Computed values

r²SCAN+rVV10 predicts that the (100) surface plane of HfMoO4 in Cmmm (10.0 Å thick layer) has a work function of 5.01 eV. HSE06 predicts that the (100) surface plane of W3Al8 in C2/m (4.5 Å thick layer) has a work function of 4.05 eV. LDA predicts that a slab model of the (10-10) surface of Ba2TiMnSe6 (t ≈ 12 Å, outermost Se atoms replaced with Te) (remark: doubtful) has a work function of 4.33 eV. r²SCAN+SOC gives the (110) surface of Ta3MoSi2 in Fmm2 (8.7 Å film) a work function of 4.00 eV. PBEsol gives a slab model of the (100) surface of PtZn3 (film thickness ~8 Å) (remark: doubtful) a work function of 4.57 eV. rev-vdW-DF2 predicts that the (100) surface plane of Rh2In2Sn in P4/mbm (3.5 Å thick layer) has a work function of 4.30 eV. r²SCAN+SOC predicts that the (001) surface plane of V4Pd5 in I4/mmm (5.5 Å thick layer) has a work function of 4.42 eV. HSE06 gives a (110) film of NiCu4 (about 8 Å thick ({210} on the underlying cubic axes), with Co for the outermost Cu) (remark: doubtful) a work function of 3.84 eV. HSEsol predicts that the (100) surface plane of SrIrSi in P4/nmm (8.2 Å thick layer) has a work function of 3.34 eV. r²SCAN+D4 predicts that the (100) surface plane of ThCuPO in P4/nmm (5.8 Å thick layer) has a work function of 3.37 eV. r2SCAN gives the (10-10) surface plane of LaIr in P63/mmc (3.8 Å thick layer) a work function of 2.15 eV. vdW-DF-cx predicts that the (001) surface plane of Mg2Pd3Zn4 in C2/m (15.0 Å thick layer) has a work function of 4.28 eV. r2SCAN predicts that the (11-20) surface plane of SrGa5 in P6/mmm (11.4 Å thick layer) has a work function of 3.37 eV. LDA gives a (110) film of Ca3Ga4Si2 (about 8 Å thick (on the ordered crystal's own axes)) a work function of 4.18 eV. PBEsol predicts that substitutional Ir on the Nb site (Ir_Nb) in a sheet of PdNb2Te6 (1/6 substitution) (remark: doubtful) has a work function of 4.52 eV. PBEsol predicts that a slab model of the (100) surface of Nb2Se (film thickness ~14 Å) has a work function of 4.00 eV. r²SCAN+SOC predicts that the (110) surface plane of HfPd4Zn5 in P4/mmm (8.7 Å thick layer) has a work function of 4.55 eV. LDA gives the (010) surface of MoNiB2 in P21/m (6.0 Å film) a work function of 5.13 eV. rev-vdW-DF2 predicts that the (100) surface of SrZn2Ge2 in P4/nmm (8.7 Å film) has a work function of 3.96 eV. optB88-vdW predicts that the (10-10) surface plane of Zr3IrRh2Zn3 in P-62m (18.8 Å thick layer) has a work function of 3.58 eV. PBEsol predicts that the (11-20) surface plane of SmTlS2 in R-3m (6.1 Å thick layer) has a work function of 4.00 eV. BLYP predicts that the (100) surface plane of Pt7Ag5 in P2/m (11.9 Å thick layer) has a work function of 4.87 eV. HSE06 predicts that the (101) surface plane of V6Ga2C in I4/mmm (8.8 Å thick layer) has a work function of 4.30 eV. PBEsol gives the (10-10) surface of Hf2N in P-3m1 (11.1 Å film) a work function of 3.49 eV.